{"compound": "Al5P3Sb2", "space_group": "R3m, No. 160", "method": "r²SCAN", "lowest optical-branch frequency at the BZ center (negative for an imaginary mode) [cm-1]": 44.89}
{"compound": "tungsten vanadium germanide (WVGe)", "space_group": "P4/nmm, No. 129", "method": "PBEsol", "cell volume per atom [Å³/atom]": 14}
{"compound": "Ti4RuCu3 intermetallic", "space_group": "P4mm, No. 99", "method": "r²SCAN", "cell volume per atom [Å³/atom]": 14}
{"compound": "indium aluminum sulfide (InAlS2)", "space_group": "I4/mcm, No. 140", "method": "LDA", "density of states within about 0.2 eV of the Fermi energy [states/eV per atom]": 0.051}
{"compound": "Cd3Pt4Cu intermetallic", "space_group": "I4/mmm, No. 139", "method": "PBEsol", "lowest optical-branch frequency at the BZ center (negative for an imaginary mode) [cm-1]": 72.43}
{"compound": "Ca4Zn3HgAs4", "space_group": "P1", "method": "PBE0", "theoretical smallest direct gap [eV]": 2.021}
{"compound": "lithium tin oxide (Li2SnO3)", "space_group": "Cmmm, No. 65", "system": "under uniaxial strain of -1.2% in the [100] direction", "method": "rigid-ion Morse (force field)", "remark": "without LO-TO splitting", "top zone-centre optical mode [cm-1]": 751}
{"compound": "aluminum indium nitride (AlInN2)", "space_group": "P-4m2, No. 115", "method": "r²SCAN", "average κL at 300 K [W m⁻¹ K⁻¹]": 112.5, "lattice thermal conductivity perpendicular to the c axis at 300 K [W m⁻¹ K⁻¹]": 126.5, "lattice thermal conductivity parallel to c (300 K) [W m⁻¹ K⁻¹]": 84.53, "average κL at 300 K (isotopically pure) [W m⁻¹ K⁻¹]": 113.8}
{"compound": "α-PtO2", "space_group": "P-3m1, No. 164", "method": "r²SCAN+D3(BJ)", "cell volume per atom [Å³/atom]": 11}
{"compound": "magnesium beryllium selenide (Mg2BeSe3)", "space_group": "Cc, No. 9", "method": "HSE06", "lowest optical-branch frequency at the BZ center (negative for an imaginary mode) [cm-1]": 68.10}
{"compound": "Cd3HgZn2Te6", "space_group": "Cm", "system": "+1% biaxial strain in the (100) plane", "method": "rev-vdW-DF2", "theoretical smallest direct gap [eV]": 0.333}
{"compound": "ScNi2Pb intermetallic", "space_group": "Fm-3m, No. 225", "method": "SevenNet-l3i5 (machine-learned potential)", "formation energy from the elements [eV per atom]": -0.3}